First-principles data

formula & case & method & remark & ⁶⁹Ga isotropic hyperfine coupling [MHz] & anisotropic part (A∥ − a_iso)/2 of the ⁶⁹Ga hyperfine interaction [MHz] \\
\hline
wurtzite GaN & defect pair of a manganese dopant on a gallium site and a cadmium dopant on a gallium site, charge -1, spin 2, about Cs symmetry, nucleus: Ga with 4 N at 1.94 to 1.95 Å, 3.2 Å from the atom with the most spin, mean of 2 alike & r2SCAN on HSE06 geometries & the isotropic part lacks core polarization; in a test radical the isotropic part was over 25% off the all-electron value & 15.9 & 0.80 \\